Calculated properties

With DFT (PBEsol), we obtain for the (001) surface of HfZr4C4N (space group I4/mmm) (11.6 Å film) a calculated bandgap of 0.00 eV. With DFT (r2SCAN), we obtain for anti-CdCl2-type Cs2O (11-20) (space group R-3m, no. 166) (t_film = 10.3 Å) a calculated bandgap of 1.09 eV. Experiment gives bulk Cs2O (R-3m) a band gap of 2.0 eV (approximate). With hybrid DFT (HSE06), we obtain for Ta5Nb4Pt (110) (space group P4/mmm, no. 123) (t_film = 9.3 Å) a calculated bandgap of 0.00 eV. Calculations on the (11-20) surface of ScAuGa (space group P63/mmc) (6.6 Å film) with hybrid DFT (HSE06) yield a calculated bandgap of 0.00 eV. With optB88-vdW, we obtain for the (010) surface of Cd3ZnS3Se (space group Cm) (8.1 Å film) a calculated bandgap of 1.84 eV. With HSE12, we obtain for InGa2As2Sb (100) (space group I-4m2, no. 119) (t_film = 4.2 Å) a calculated bandgap of 1.67 eV. With DFT (PBEsol), we obtain for Rb2InBiBrCl5 (space group P1, no. 1) a calculated bandgap of 1.63 eV. With HSE06@PBE, we obtain for SnGeSSe (space group P21/m, no. 11) a calculated bandgap of 1.26 eV. With r²SCAN+rVV10, we obtain for Zr4GaCo (space group I422, no. 97) a calculated bandgap of 0.00 eV. With DFT (PBEsol), we obtain for Ca2NH (11-20) (space group R-3m, no. 166) (t_film = 14.1 Å) a calculated bandgap of 1.40 eV. With HSEsol, we obtain for WCu4Al3 (space group P4/mmm, no. 123) a calculated bandgap of 0.00 eV. With HISS+SOC, we obtain for the (100) surface of LaNiGa3 (space group I-4m2) (6.3 Å film) a calculated bandgap of 0.00 eV. Calculations on Ta2MoPt (space group P4/mmm, no. 123) with hybrid DFT (HSE06) yield a calculated bandgap of 0.00 eV. With DFT (r2SCAN), we obtain for double perovskite Ba2YOsO6 (110) (t_film = 11.8 Å) (remark: not the ground state) a calculated bandgap of 0.00 eV. Calculations on Sr2Pt4Si3 (space group I-4m2, no. 119) with DFT (r2SCAN) yield a calculated bandgap of 0.00 eV. Calculations on La6Mn2InGaS14 (space group P3, no. 143) with hybrid DFT (HSE06) (remark: not the ground state) yield a calculated bandgap of 2.85 eV.